Calculated properties

## a-InGaZnO₄ (cooling rate 3 K/ps), In atom (with a share of the trapped electrons; neighbours O at 2.19, 2.31, 2.32 and 2.33 Å; nearest metal In at 2.95 Å; 4.58 Å from the defect) at interstitial H (charge -1; as a hydroxyl; nearest metals In at 2.5 Å, Zn at 2.6 Å, In at 2.6 Å, Ga at 2.8 Å and Zn at 2.8 Å)
HSE06 ΔSCF on r2SCAN geometries results
remark: not checked against measurements; a learned potential made the glass; it may ionize in a larger cell; metals trap two of the electrons, and in HSE06 such forms are almost never as stable as charge +1; without the cell's charged background, about 0.2 eV higher per unit of positive charge
indium 3d core-level binding energy minus its mean value in the film without defects: -0.37 eV